Computed values

SG4 run on In2Mg2Sr2Ba (space group R-3m), (11-20) facet, 5.2 Å thick film (remark: doubtful: it includes the strain energy of another functional's geometry) finished: surface energy γ = 0.6 J/m^2
HSE06 hybrid DFT run on B2 VRu (space group Pm-3m), (110) surface, 16.8 Å film (remark: doubtful: it includes the strain energy of another functional's geometry) finished: surface energy γ = 2.4 J/m^2
r2SCAN meta-GGA run on Ag2RhZr (space group I4/mmm), (100) facet, 3.8 Å thick film finished: surface energy γ = 1.6 J/m^2
HSE06 hybrid DFT run on Nb3Ti3GeSi2 (space group P-62m), (10-10) facet, 11.8 Å thick film (remark: doubtful: it includes the strain energy of another functional's geometry) finished: surface energy γ = 2.7 J/m^2
LDA+U run on NiSrO3 (space group P6_3mc), (10-10) facet, 18.5 Å thick film (remark: doubtful: it includes the strain energy of another functional's geometry) finished: surface energy γ = 0.9 J/m^2
GGA-PBEsol run on YNi4Sn6 (space group I-42m), (100) surface, 10.1 Å film finished: surface energy γ = 1.0 J/m^2
HSE06 hybrid DFT run on β-CsBiS2 (space group P21/c), (001) surface, 10.8 Å film finished: surface energy γ = 0.2 J/m^2
GGA-PBEsol run on ZnCN2 (space group I-42d), (110) facet, 9.3 Å thick film finished: surface energy γ = 0.4 J/m^2
optB86b-vdW run on RuSn4 (space group Ccce), (010) surface, 11.8 Å film (remark: doubtful: it includes the strain energy of another functional's geometry) finished: surface energy γ = 0.7 J/m^2
r2SCAN meta-GGA run on PdAuCu3 (space group C2/c), (001) surface, 6.5 Å film finished: surface energy γ = 1.4 J/m^2
PET-OMAD-S (machine-learned potential) run on Al2GaPAs2 (space group Immm), (001) facet, 11.3 Å thick film finished: surface energy γ = 0.8 J/m^2
PET-OMat-S (machine-learned potential) run on Co2IrCr (space group Cmcm), (110) facet, 8.8 Å thick film finished: surface energy γ = 2.6 J/m^2
vdW-DF3-opt1 run on TaNbW2 (space group P4/mmm), (110) surface, 9.1 Å film (remark: doubtful: it includes the strain energy of another functional's geometry) finished: surface energy γ = 3.1 J/m^2
GGA-PBEsol run on FeTa (space group Pm-3m), (110) facet, 10.7 Å thick film finished: surface energy γ = 2.6 J/m^2
r2SCAN+SOC run on PtRhGe (space group F-43m), (110) facet, 10.1 Å thick film finished: surface energy γ = 1.7 J/m^2
PBEsol+D3(BJ) run on GaAs (space group P4_2/mnm), (100) facet, 13.8 Å thick film (remark: doubtful: it includes the strain energy of another functional's geometry) finished: surface energy γ = 0.7 J/m^2 [experimental value: GaAs (zinc-blende, F-43m): surface energy 0.86 J/m² ((110) face)]
r2SCAN meta-GGA run on La3NTeSe (space group P2_1/m), (110) facet, 7.6 Å thick film finished: surface energy γ = 0.7 J/m^2
GGA-PBEsol run on CsAlSe2 (space group C2/c), (001) surface, 11.1 Å film finished: surface energy γ = 0.5 J/m^2
GGA-PBEsol run on Ru3Cr (space group P-6m2), (11-20) facet, 5.3 Å thick film finished: surface energy γ = 3.4 J/m^2
GGA-PBEsol run on InCuAg2Se4 (space group I-42m), (100) facet, 14.2 Å thick film finished: surface energy γ = 0.3 J/m^2
DFT-LDA run on CdZn3S2Se2 (space group Cm), (010) surface, 9.9 Å film (remark: doubtful: it includes the strain energy of another functional's geometry) finished: surface energy γ = 0.6 J/m^2
PET-OMAD-S (machine-learned potential) run on WBaO4 (space group P2_1/m), (001) facet, 21.8 Å thick film finished: surface energy γ = 0.3 J/m^2
DFT-LDA run on AgNaF2 (space group C2/m), (100) facet, 13.6 Å thick film (remark: doubtful: it includes the strain energy of another functional's geometry) finished: surface energy γ = 0.3 J/m^2
MS-PBEl run on chalcopyrite GaInSb2, (110) facet, 8.9 Å thick film (remark: doubtful: it includes the strain energy of another functional's geometry) finished: surface energy γ = 0.4 J/m^2
r2SCAN meta-GGA run on AlGa2Rh4Y (space group R-3m), (10-10) facet, 6.2 Å thick film finished: surface energy γ = 1.8 J/m^2
HSE06 hybrid DFT run on MgNbCo2 (space group Fm-3m), (110) surface, 8.4 Å film (remark: doubtful: it includes the strain energy of another functional's geometry) finished: surface energy γ = 1.8 J/m^2
r2SCAN+rVV10 run on NiRu4 (space group Immm), (110) facet, 8.6 Å thick film finished: surface energy γ = 3.0 J/m^2
GGA-PBEsol run on TaWAs3 (space group C2/m), (100) facet, 11.0 Å thick film finished: surface energy γ = 0.8 J/m^2
BEEF-vdW run on MgHgZnTe3 (space group Cm), (010) surface, 6.7 Å film (remark: doubtful: it includes the strain energy of another functional's geometry) finished: surface energy γ = 0.3 J/m^2
HSEsol run on RhTiP (space group P-62m), (10-10) facet, 21.5 Å thick film (remark: doubtful: it includes the strain energy of another functional's geometry) finished: surface energy γ = 2.7 J/m^2
r2SCAN+rVV10 run on Mg2ZrRh (space group P4mm), (110) surface, 9.2 Å film (remark: doubtful: it includes the strain energy of another functional's geometry) finished: surface energy γ = 1.4 J/m^2
r2SCAN+rVV10 run on Y5LaSb6 (space group C2/m), (010) facet, 6.5 Å thick film (remark: doubtful: it includes the strain energy of another functional's geometry) finished: surface energy γ = 1.4 J/m^2